DFT results

| Formula | Symmetry | System | Method | Remark | Atomic spin population (Voronoi partitioning) [electrons] |
|---|---|---|---|---|---|
| monoclinic HfO2 | P21/c | In on Hf's site next to Sc on Hf's site, charge -1, spin 1/2, about C1 symmetry, nucleus: Sc with 7 O at 2.09 to 2.26 Å, part of the defect, 2.1 Å from the atom with the most spin | PBEsol on HSE06 geometries | a lower, rearranged state exists | -0.011 |
| 4H-SiC | P63mc | Be on Si's site next to Sc on Si's site, 4H polytype, charge 0, spin 1/2, on the quasi-cubic site of Si and the quasi-cubic site of Si, about C1 symmetry, nucleus: Si with 3 C at 1.81 to 1.83 Å, 2.93 Å from the atom with the most spin | DD-PBE0 on HSE06 geometries | - | 0.050 |